First-principles data

formula & space group & case & theory & remark & result \\
\hline
Zr2RuGe & P21/m & on the lattice of Zr2CoGe & HSE06 hybrid DFT & without LO-TO splitting & top optical phonon 266 cm-1 \\
rock-salt MgSe & - & - & DFT (PBEsol) & - & volume 20 Å³/atom \\